{"formula": "barium silver scandium selenide BaAgScSe3", "sg": "Cmcm, No. 63", "xc": "r2SCAN+rVV10", "EFG V_zz (Ag) [×10²¹ V/m²]": -2.12, "electric field gradient asymmetry η at the silver nucleus": 0.75, "EFG V_zz (Ba) [×10²¹ V/m²]": 1.76, "electric field gradient asymmetry η at the barium nucleus": 0.40, "magnitude of e²qQ/h at the Ba site [MHz]": 10.0, "highest ν_NQR(Ba) [MHz]": 5.14}
{"formula": "potassium barium iron oxide KBaFeO3", "sg": "Cmce, No. 64", "xc": "HSE", "calculated bandgap [eV]": 4.5}
{"formula": "calcium manganese plutonium oxide Ca2MnPuO6", "sg": "R-3, No. 148", "xc": "r2SCAN+U", "atomic volume [Å^3/atom]": 13}
{"formula": "silver tungsten oxide AgWO4", "sg": "P2/c, No. 13", "xc": "r²SCAN", "energy separation to the next valence band of the same spin [eV]": 0.00}